| Formula | Symmetry | Functional | E_f [eV per atom] |
|---|---|---|---|
| Zn2Cu4Y3 | #12 | DFT (r2SCAN) | -0.29 |
| InPt8La3 | #160 | DFT (r2SCAN) | -1.04 |
| Mg3IrGa | Pmmn | DFT (r2SCAN) | -0.33 |
| Co3Cs4F10 | #2 | r2SCAN+U | -2.69 |
| Ag2NaK2Cl7 | #139 | r2SCAN+rVV10 | -1.39 |
| NiFe3 | #225 | DFT (r2SCAN) | -0.04 |
| GaTi4P | #124 | DFT (r2SCAN) | -0.73 |
| InTiPd2 | #123 | DFT (r2SCAN) | -0.60 |
| BC20BrF14 | #2 | r2SCAN+rVV10 | -0.69 |
| La4Co3C5 | C2/m | DFT (r2SCAN) | -0.23 |
| PtBa3Sb2 | #62 | r2SCAN+rVV10 | -1.18 |
| PuLiFr2I6 | #225 | r2SCAN+U | -1.60 |
| PbTl8 | #139 | DFT (r2SCAN) | 0.01 |
| CsGe3TaO9 | #188 | DFT (r2SCAN) | -2.22 |
| ZrAg3Cl8 | #21 | r2SCAN+rVV10 | -1.25 |
| Au2AgSr6N | #14 | DFT (r2SCAN) | -0.54 |
| Ru4NiTi5 | #123 | DFT (r2SCAN) | -0.73 |
| Ca2ScPt7Ge3 | I-4m2 | DFT (r2SCAN) | -0.98 |
| K2TeBr4 | #139 | r2SCAN+rVV10 | -1.26 |
| MoNa5O4N | #63 | DFT (r2SCAN) | -1.65 |
| MoPaPb2O6 | #12 | r2SCAN+U | -2.38 |
| AlAuV2 | #139 | DFT (r2SCAN) | -0.37 |
| Sn5Ni10P3 | #2 | DFT (r2SCAN) | -0.37 |
| VAgTlI6 | #5 | r2SCAN+U+rVV10 | -0.42 |